According to r²SCAN, the (11-20) surface of ZrZn3 (P63/mmc) has a surface energy of 1.44 J/m2. According to r²SCAN, the (100) surface of SrMg3SiN4 (I41/a) has a surface energy of 1.58 J/m2. At the r2SCAN+rVV10 level, the (001) surface of Ag2HgGeSeS3 (Cm) shows a surface energy of 0.42 J/m2. At the r2SCAN+U level, the (10-14) surface of calcite-type FeBO3 shows a surface energy of 0.86 J/m2. At the r²SCAN level, the (011) surface of CaNi4O6 (Cmcm) shows a surface energy of 1.49 J/m2. According to r²SCAN, the (02-1) surface of PtGa15Sn8O32 (P1) (remark: perhaps lowered by a distortion) has a surface energy of 0.83 J/m2. According to r2SCAN+D4, the (1-12) surface of Ge4Se3S (P-1) has a surface energy of 0.30 J/m2. According to r²SCAN, the (-111) surface of ordered TiGe0.125Si0.875 (P-1) has a surface energy of 1.54 J/m2. According to r²SCAN, the (010) surface of ZnSiN2 (Pmc21) has a surface energy of 1.40 J/m2. At the r2SCAN+rVV10 level, the (100) surface of ordered CdGeAs0.5P1.5 (C2) shows a surface energy of 0.91 J/m2. At the r²SCAN level, the (11-22) surface of Lu5Si3N (P63/mcm) shows a surface energy of 1.36 J/m2. At the r2SCAN+rVV10 level, the (113) surface of C2N2Se (Cmce) (remark: perhaps lowered by a distortion) shows a surface energy of 0.16 J/m2. According to r²SCAN, the (201) surface of Hf2Mo2C3 (C2/m) has a surface energy of 2.34 J/m2. According to r²SCAN, the (10-12) surface of Sc2BiTe (P63/mmc) has a surface energy of 0.74 J/m2. According to r²SCAN, the (11-20) surface of LaMgNi8B2 (P6/mmm) (no spin) has a surface energy of 2.12 J/m2. At the r²SCAN level, the (041) surface of Ti3S (Cmcm) shows a surface energy of 1.87 J/m2. According to r2SCAN+rVV10, the (101) surface of LiAlGeS4 (I-4) (remark: may be polar) has a surface energy of 0.73 J/m2. At the r2SCAN+rVV10 level, the (010) surface of S8O (Pca21) shows a surface energy of 0.15 J/m2. According to r2SCAN+rVV10, the (011) surface of YbAu3 (Pmmn) has a surface energy of 1.25 J/m2. At the r²SCAN level, the (01-12) surface of PuNi3-type YIr3 shows a surface energy of 2.14 J/m2. At the r²SCAN level, the (21-31) surface of Y3Ni2In3 (P-62m) (no spin) shows a surface energy of 1.22 J/m2. At the r²SCAN level, the (201) surface of Nd2ScSi2 (P4/mbm) shows a surface energy of 1.25 J/m2. According to r²SCAN, the (112) surface of Sr5Ge2N6 (C2/c) has a surface energy of 0.91 J/m2. According to r²SCAN, the (112) surface of Ba8Sr7MgTi16O48 (I4/mmm) has a surface energy of 1.25 J/m2. According to r2SCAN+rVV10, the (310) surface of La5AuTe4 (I4/m) has a surface energy of 0.67 J/m2. According to r²SCAN, the (110) surface of V3Co20B6 (Fm-3m) has a surface energy of 2.82 J/m2. According to r²SCAN, the (010) surface of Hf15PtC8N8 (P1) has a surface energy of 1.88 J/m2. At the r2SCAN+rVV10 level, the (20-1) surface of BeSnAsP (Cc) shows a surface energy of 1.06 J/m2. At the r²SCAN level, the (012) surface of Sr6Nb2O11 (P1) shows a surface energy of 1.02 J/m2. According to r²SCAN, the (211) surface of BeGeP2 (I-42d) has a surface energy of 1.22 J/m2. At the r2SCAN+rVV10 level, the (0001) surface of RbHgAs (P63/mmc) shows a surface energy of 0.47 J/m2. At the r²SCAN level, the (10-12) surface of Zr2N2S (P-3m1) shows a surface energy of 1.17 J/m2.